compound	case	method	remark	result
amorphous SiO2 with 4.1 OH per nm²	reaction O-H* + RuCpEt(CO)2 → O-RuEt(CO)2* + CpH (RuCpEt(CO)2 = dicarbonyl(cyclopentadienyl)(ethyl)ruthenium) at a full inhibitor layer of bis(dimethylamino)dimethylsilane (bound by SiMe2(NMe2)2 + H* → SiC4H12N* + C2H7N; 2.1 per nm²), 1.45 nm² cell, gas at 10 Pa	transition-state theory on HSE06-D3(BJ)//r2SCAN+rVV10	not checked against measurements; an unconfirmed saddle; one patch of a glass that a learned potential made; the separated products may be too high; the slab has a lower form; with estimated vibrations	log10 of the net rate per site in s⁻¹, ignoring competing reactions (150 °C) -23.6; log10 of the net rate per site in s⁻¹, ignoring competing reactions (250 °C) -19.5; log10 of the net rate per site in s⁻¹, ignoring competing reactions (350 °C) -16.6
bare amorphous HfO2	reaction RuCp2 → Ru(C5H5)* + C5H5* (RuCp2 = bis(cyclopentadienyl)ruthenium), 1.19 nm² cell, gas at 10 Pa	transition-state theory on HSE06-D3(BJ)//r2SCAN+rVV10	r2SCAN+rVV10 missed its lab check on sticking probabilities; an approximate top, which may be no true saddle; one patch of a glass that a learned potential made; the product can fall back, so it assumes a further step that takes 1 s	log10 of the net rate per site in s⁻¹, ignoring competing reactions (150 °C) -7.4; log10 of the net rate per site in s⁻¹, ignoring competing reactions (250 °C) -4.8; log10 of the net rate per site in s⁻¹, ignoring competing reactions (350 °C) -5.6; log10 of the net rate per site in s⁻¹, ignoring competing reactions (450 °C) -6.6